Computed values

LiCaGaF6 (space group P312) by r2SCAN-L → calculated smallest valence-to-conduction band gap at the same k-point 7.111 eV
NaHf3O6 (space group Cm) by GAM → density of states N(E) averaged over approximately EF ± 0.4 eV 0.328 states/eV per atom
Mg-Zr-Sn compound MgZrSn (space group P4/nmm, #129), (100) face, 10.2 Å film by r2SCAN+rVV10 → WF 3.9 eV
NbSiC2 (100) surface (space group Pmn21, #31), 6.3 Å film by HSE06 → ionization energy 4.5 eV
CsCuZrSe3 (cesium copper zirconium selenide) (space group Cmcm, #63), S-on-Se substitution (S_Se) (6-fold site), 1 in 18 by LDA (remark: doubtful: it includes the strain energy of another functional's geometry) → ΔE_sub -0.5 eV
La-Y-Ga-Al compound LaYGa2Al2 (space group P-3m1, #164) by PET-MAD-S 1.6 (machine-learned potential) → V/N 23 A^3/atom
LaYRuCu (space group F-43m) by SevenNet-l3i5 (machine-learned potential) → Hill shear modulus 20.06 GPa, Young's modulus E in the Hill approximation 55.47 GPa, C11 113.5 GPa, C12 61.13 GPa, C44 16.77 GPa, ν (Hill average) 0.382
MoTlOCl4 (space group C2, #5), 2D form, 2 layers by HSE12s → net magnetic moment μ 0.1 μB/atom
CsTlTe (cesium thallium telluride) (space group P3m1, #156), (11-20) face, 9.9 Å film by TASK → ionization energy 3.4 eV
SrLaAgSTe2 (space group Cmcm) by PET-MAD-S 1.6+D3(BJ) (machine-learned potential) → V/N 29 A^3/atom
GaAl3P3As (space group Amm2, #38), neutral P-on-Ga antisite (P_Ga), 32-atom cell by PBEsol+D3(BJ) → calculated widest gap in the density of states around EF 0.553 eV, calculated occupied-unoccupied gap 0.000 eV
Mg-Co-Ga compound MgCo4Ga3 (space group R-3m, #166), (11-20) face, 4.0 Å film by r2SCAN → net magnetic moment μ 0.8 μB/atom
Hf-Ru-Pd compound Hf3RuPd2 (space group P4/mmm, #123), (110) face, 9.0 Å film by HSE06 (remark: doubtful: it includes the strain energy of another functional's geometry) → surface energy per unit area 1.7 J m⁻²
Be2Zn2Te3S (space group Cm, #8) by PET-OMat-S (machine-learned potential) → formation energy -0.4 eV/atom
ScRu2P2 (scandium ruthenium phosphide) (space group I4/mmm, #139) by optB86b-vdW → calculated VBM–CBM gap 0.0 eV
CuZnCr4S8 (copper zinc chromium sulfide) (space group F222, #22), neutral S interstitial (S_i), 28-atom cell by HSE06 → density of states N(E) averaged over approximately EF ± 0.4 eV 0.175 states/eV per atom, spin polarisation near the Fermi level 64.03 %, cell spin magnetic moment 22 μ_B, max. atomic spin moment ms 2.888 μ_B